Compound, Symmetry, Theory, Result
Sc5Mg2Pd2Pt, P4/mbm, r²SCAN, mean atoms-in-molecules (AIM) charge on Sc 1.40 e; mean atoms-in-molecules (AIM) charge on Mg 0.63 e; mean atoms-in-molecules (AIM) charge on Pd -2.76 e; mean atoms-in-molecules (AIM) charge on Pt -2.76 e
orthorhombic Mo2B3, Cmcm, r²SCAN, mean atoms-in-molecules (AIM) charge on Mo 0.90 e; mean atoms-in-molecules (AIM) charge on B -0.60 e
cubic VMnIrZn, F-43m, r²SCAN, mean atoms-in-molecules (AIM) charge on V 1.05 e; mean atoms-in-molecules (AIM) charge on Mn 0.41 e; mean atoms-in-molecules (AIM) charge on Ir -1.62 e; mean atoms-in-molecules (AIM) charge on Zn 0.17 e
trigonal CdZrBr6, P-31c, r2SCAN+rVV10, mean atoms-in-molecules (AIM) charge on Cd 1.09 e; mean atoms-in-molecules (AIM) charge on Zr 2.28 e; mean atoms-in-molecules (AIM) charge on Br -0.56 e